{"compound": "WV2NbSi8", "space_group": "Pmmm", "system": "external pressure of 4 GPa", "method": "GGA-PBE", "lattice parameter a [angstrom]": 3.172, "unit-cell edge length b [angstrom]": 6.365, "unit-cell parameter c [angstrom]": 7.885, "density [g/cc]": 6.293, "nearest-neighbor distance averaged over all atoms [angstrom]": 2.556, "shortest Si nearest-neighbour distance [angstrom]": 2.494}
{"compound": "LiBS2", "space_group": "P3m1", "method": "r²SCAN", "remark": "doubtful: the k-points may have missed a band edge, or a crossing of bands", "me* [mₑ]": 0.40}
{"compound": "MnPd2Ge", "space_group": "Fm-3m", "system": "on the lattice of MnCo2Ge", "method": "PET-OMat-S (machine-learned potential)", "remark": "without LO-TO splitting", "maximum zone-center phonon frequency (no LO-TO splitting) [1/cm]": 319}
{"compound": "InBPAs", "space_group": "P3m1", "method": "LDA", "remark": "without LO-TO splitting", "maximum zone-center phonon frequency (no LO-TO splitting) [1/cm]": 705}
{"compound": "TiLaO3", "space_group": "R-3c", "system": "external pressure of 2 GPa", "method": "r²SCAN", "average DOS within approximately ±0.2 eV of the Fermi level [states/eV per atom]": 0.459}
{"compound": "PbSnO2", "system": "sheet", "method": "LDA", "reciprocal of the direction-averaged inverse hole effective mass [mₑ]": 3.734}
{"compound": "Na3SI", "space_group": "Pm-3m", "method": "GW (G0W0 from PBE)", "calculated minimum direct band gap [eV]": 4.164}
{"compound": "In2KCl3", "space_group": "Immm", "method": "SevenNet-l3i5 (machine-learned potential)", "remark": "without LO-TO splitting", "maximum zone-center phonon frequency (no LO-TO splitting) [1/cm]": 117}
{"compound": "ordered W0.5Mo1.5Ta0.5Nb0.5", "space_group": "Cmm2", "method": "LDA", "E_f [eV/atom]": -0.08}
{"compound": "In3Ni2", "space_group": "P-3m1", "method": "LDA", "average DOS within approximately ±0.2 eV of the Fermi level [states/eV per atom]": 0.318}
{"compound": "ordered Cd0.5Hg0.5Se", "space_group": "P3m1", "method": "MACE-MPA-0 (machine-learned potential)", "incompressibility [GPa]": 39}
{"compound": "ordered Nb4NiSn0.5Si0.5", "space_group": "P422", "method": "r²SCAN", "V/N [Å3/atom]": 16.8}
{"compound": "ordered InSe0.5S0.5", "system": "2D form", "method": "r²SCAN", "conduction band minimum below the vacuum level [eV]": 4.33}
{"compound": "rock-salt LaAs", "space_group": "Fm-3m", "system": "uniaxially strained by -0.5% along [111]", "method": "PET-OMAD-S (machine-learned potential)", "remark": "without LO-TO splitting", "maximum zone-center phonon frequency (no LO-TO splitting) [1/cm]": 112}
{"compound": "Pb2MnHgO4", "space_group": "P4/mmm", "system": "at 2.5 GPa", "method": "GGA-PBE", "reciprocal of the direction-averaged inverse hole effective mass [mₑ]": 0.303, "largest local magnetic moment (spin contribution) [μ_B]": 2.544}
{"compound": "CaSi6N8", "space_group": "Imm2", "method": "PET-MAD-S 1.6 (machine-learned potential)", "E_f [eV/atom]": -1.28}
{"compound": "RuP2", "space_group": "Pnnm", "system": "fixed RuAs2 cell", "method": "PET-MAD-S 1.6+D3(BJ) (machine-learned potential)", "modulus of rigidity (Hill average) [GPa]": 114.6, "Hill-averaged Young's modulus [GPa]": 276.5, "Poisson's ratio (Voigt–Reuss–Hill average)": 0.206, "aggregate compressional wave velocity VP [km/s]": 7.556, "aggregate shear-wave velocity VS [km/s]": 4.598, "elastic-constant Debye temperature TD [K]": 592.3}
{"compound": "PbSnSi6", "space_group": "R3m", "method": "RPBE", "V/N [Å3/atom]": 24.9}
{"compound": "MgSrGe", "space_group": "F-43m", "system": "fixed CaMgGe cell", "method": "SevenNet-l3i5 (machine-learned potential)", "aggregate compressional wave velocity VP [km/s]": 5.100, "aggregate shear-wave velocity VS [km/s]": 2.480, "elastic-constant Debye temperature TD [K]": 279.3}
{"compound": "ordered Ge0.5Si0.5O2", "space_group": "P2_1", "system": "uniaxially strained by +1.5% along [100]", "method": "HSEsol", "calculated minimum direct band gap [eV]": 6.437}
{"compound": "RuNa4O4", "space_group": "I4/m", "method": "LAK", "net spin moment [μB/atom]": 0.22}
{"compound": "ZnAg6Si", "space_group": "Pmm2", "method": "PET-OMat-S (machine-learned potential)", "V/N [Å3/atom]": 17.1}
{"compound": "ordered Sn0.5Si0.5O2", "space_group": "Cmmm", "system": "biaxial ε∥ = +1.5%, (001) plane", "method": "GGA-PBE", "V/N [Å3/atom]": 10.4}
{"compound": "Al2BiLuO6", "space_group": "Fm-3m", "method": "PW91", "reciprocal of the direction-averaged inverse hole effective mass [mₑ]": 0.905}